Computed values

Task: estimate the ωB97M(2) with measured sublimation enthalpies and rev-vdW-DF2's formation energy of the solid result for the reaction Ni(Me-amd)2(g) + 1/3 Si3H8(g) → NiSi(s) + 2 CH3NC(CH3)NCH2(g) + 7/3 H2(g) (Me-amd: N,N'-dimethylacetamidinate) (remark: the same calculation in ωB97M-V missed its lab check).
Answer: reaction enthalpy at 298 K 0.98 eV

Q: What does ωB97M(2) with measured sublimation enthalpies give for the reaction 6 AlH3(N(CH3)3)(g) + PtF6(g) → Pt(s) + 6 AlF(g) + 6 N(CH3)3(g) + 9 H2(g) (remark: the same calculation in ωB97M-V missed its lab check)?
A: The reaction enthalpy at 298 K is -9.63 eV.

Q: What does ωB97M(2) with measured sublimation enthalpies give for the reaction Co(iPr-amd)2(g) + 12 Zn(C2H5)2(g) → Co(s) + 12 Zn(g) + 30 C2H4(g) + 4 HCN(g) + 15 H2(g) (iPr-amd: N,N'-diisopropylacetamidinate) (remark: the same calculation in ωB97M-V missed its lab check)?
A: The reaction enthalpy at 298 K is 36.06 eV.

Q: What does ωB97M(2) with measured sublimation enthalpies and rev-vdW-DF2's formation energy of the solid give for the reaction Ti(CH3)2Cp2(g) + SiH3N(CH3)2(g) → TiSi(s) + 16/7 CpH(g) + HN(CH3)2(g) + H2(g) + 4/7 CH4(g) (remark: the same calculation in ωB97M-V missed its lab check)?
A: The reaction enthalpy at 298 K is 0.80 eV.

Task: estimate the CCSD(T) with measured sublimation enthalpies result for the reaction Mo(N(CH3)2)4(g) + 32/13 BH3(g) → Mo(s) + 32/13 BH2N(CH3)2(g) + 8/13 HN(CH3)2(g) + 6/13 N2(g) + 24/13 CH4(g).
Answer: reaction enthalpy at 298 K -7.38 eV

Task: estimate the ωB97M-V with measured sublimation enthalpies and rev-vdW-DF2's formation energy of the solid result for the reaction Ni(CH2CHCH2)2(gas) + 3 Al(CH3)3(gas) ⟶ NiAl(solid) + 2 Al(CH2CHCH2)(CH3)2(gas) + 5 CH3(gas) (remark: this method missed its lab check).
Answer: reaction enthalpy at 298 K 6.03 eV

Q: What does CCSD(T) with measured sublimation enthalpies and rev-vdW-DF2's formation energy of the solid give for the reaction TaBr5(g) + 9/2 SiH2Cl2(g) → TaSi2(s) + 5/2 SiBr2(g) + 9 HCl(g)?
A: The reaction enthalpy at 298 K is 8.55 eV.

Task: estimate the CCSD(T) with measured sublimation enthalpies result for the reaction Ni(acac)2(g) + 3/2 HCHO(g) → Ni(s) + 3 C2H2(g) + 11/2 CO(g) + 11/2 H2(g) (acac: acetylacetonate).
Answer: reaction enthalpy at 298 K 10.21 eV